Simulation summary

formula	symmetry	case	method	remark	result	observed
rhombohedral GeSc2Te4	R-3m, No. 166	+1% (0001) biaxial strain	rVV10	without LO-TO splitting	highest phonon wavenumber at q = 0 (without LO–TO splitting) 226 cm-1	-
Ga2Al2P3Sb	Cmm2	-	PBEsol	-	reciprocal of the direction-averaged inverse hole effective mass 0.212 m₀; isotropic shear modulus μ (Hill approximation) 42.36 GPa; modulus of elasticity (Hill average) 106.9 GPa; max. Γ phonon freq. (computed cell) 409.4 cm-1; Hill-averaged Poisson ratio 0.262; Vickers hardness (empirical model) 6.396 GPa	-
MgY2SiO6	I4/m	-	MS-PBEl	doubtful	reciprocal of the direction-averaged inverse hole effective mass 2.413 m₀	-
trigonal ZnMg5Te6	P-31m, No. 162	-2% strain applied along the [0001] axis	r2SCAN	-	frequency of the lowest Γ-point optical mode (negative values denote imaginary frequencies) 46.93 cm-1	-
rhombohedral Al3Co4La	R-3m, No. 166	-	r2SCAN	-	heat of formation -0.23 eV atom⁻¹	-
tetragonal Zn2RuY	I4/mmm, No. 139	-	rev-vdW-DF2	-	heat of formation -0.28 eV atom⁻¹	-
monoclinic WMo2Cr3B6	C2, No. 5	-	PBEsol	-	DOS near EF (about ±0.4 eV) 0.606 states/eV per atom; isotropic shear modulus μ (Hill approximation) 211.1 GPa; modulus of elasticity (Hill average) 521.0 GPa; Hill-averaged Poisson ratio 0.234; polycrystalline longitudinal sound velocity 8.246 km/s; polycrystalline transverse sound velocity 4.859 km/s	-
ilmenite-type MnCoO3	-	-	HSE06	-	heat of formation -1.67 eV atom⁻¹	-
CaYB4	P6/mmm	-	BEEF-vdW	-	frequency of the lowest Γ-point optical mode (negative values denote imaginary frequencies) 179.3 cm-1	-
rhombohedral AuSr2N	R-3m, No. 166	-	HSE06	-	density ρ 6.525 g cm⁻³; average nearest-neighbor distance ⟨dNN⟩ 2.784 Å; unit cell dimension a 3.878 Å; lattice parameter c 22.64 Å; average nearest-neighbor distance at the 3-coordinate Sr site 2.611 Å	-
tetragonal GaAl2InSb4	I-4, No. 82	-	PBEsol	-	Vickers hardness (empirical model) 4.102 GPa; polycrystalline longitudinal sound velocity 4.170 km/s; polycrystalline transverse sound velocity 2.336 km/s; elastic Debye temperature θD 248.4 K	-
MgO	Fm-3m	+1.2% biaxial strain in the (110) plane	vdW-DF-cx	-	theoretical direct band gap 4.223 eV	unstrained MgO (Fm-3m): band gap = 7.83 eV
monoclinic InB3Sb4	Cm, No. 8	-	r2SCAN	-	density ρ 6.030 g cm⁻³; average nearest-neighbor distance ⟨dNN⟩ 2.344 Å; unit cell dimension a 13.10 Å; b-axis lattice constant 3.890 Å; lattice parameter c 6.950 Å; ∠(a, c) of the conventional cell 99.36 deg	-
tetragonal ZnRh2Ge	P4/mmm, No. 123	-	r2SCAN	-	density ρ 10.52 g cm⁻³; average nearest-neighbor distance ⟨dNN⟩ 2.586 Å; unit cell dimension a 3.004 Å; lattice parameter c 6.015 Å; average nearest-neighbor distance at the 8-coordinate Ge site 2.568 Å	-
monoclinic Ga2Al4N3P3	Cm, No. 8	-	r²SCAN+D3(BJ)	-	max. Γ phonon freq. (computed cell) 676.2 cm-1; mixing enthalpy with respect to R3m Al2NP and R3m Ga2NP -2.432 meV per atom	-
trigonal W2HfS2Se4	P3m1, No. 156	-	rVV10	-	heat of formation -0.65 eV atom⁻¹	-
orthorhombic GaZnHf2	Amm2, No. 38	-	N12	-	volume 17.9 Å3/atom	-
monoclinic Zn2Be2Te3S	Cm, No. 8	-	r2SCAN	-	εs 10.3	-
monoclinic Co3FeCa2Si2P2	C2, No. 5	-	PBEsol	-	frequency of the lowest Γ-point optical mode (negative values denote imaginary frequencies) 169.1 cm-1	-
Ir2CuAl4	R-3m	-	r²SCAN+rVV10+SOC	-	DOS near EF (about ±0.2 eV) 0.219 states/eV per atom	-
Al8NP7	P-4m2	-	PET-MAD-S 1.6 (machine-learned potential)	-	isotropic shear modulus μ (Hill approximation) 55.64 GPa; modulus of elasticity (Hill average) 138.6 GPa; elastic constant C11 176.5 GPa; elastic constant C12 30.42 GPa; elastic constant C13 66.36 GPa; elastic constant C33 138.2 GPa	-
Ba2GeO4	Ama2	-	vdW-DF-cx	-	heat of formation -2.71 eV atom⁻¹	-
orthorhombic ZnMgSe2	Pna21, No. 33	-	PET-OMat-S+D3(BJ) (machine-learned potential)	-	incompressibility 56 GPa	-
trigonal AlGaSeS	P3m1, No. 156	-	r²SCAN+D3(BJ)	-	volume 23.2 Å3/atom	-